DFT results

When the gas-phase dissociative ionization e⁻ + MoF(NH2) → Mo(NH2) + F⁺ + 2 e⁻ is calculated with PBE0-D3(BJ)//ωB97X-D3(BJ) (remark: not checked against measurements; a structure keeps a stray imaginary mode), the Eth (thermochemical, 0 K) is 22.89 eV.
We ran B2GP-PLYP-D3(BJ)//ωB97X-D3(BJ) on the gas-phase dissociative electron attachment e⁻ + GaHMe → GaH⁻ + CH3 (remark: not checked against measurements) and found that its Eth (thermochemical, 0 K) is 1.39 eV.
We ran B2GP-PLYP-D3(BJ)//ωB97X-D3(BJ) on the formation of the TaFCl2⁺/F⁻ ion pair in electron collisions with free TaF2Cl2 molecules (remark: not checked against measurements) and found that its Eth (thermochemical, 0 K) is 10.19 eV.
We ran B2GP-PLYP-D3(BJ)//ωB97X-D3(BJ) on the gas-phase dissociative electron attachment e⁻ + InMe(NEtMe) → InMe⁻ + NEtMe (remark: not checked against measurements) and found that its Eth (thermochemical, 0 K) is 0.96 eV.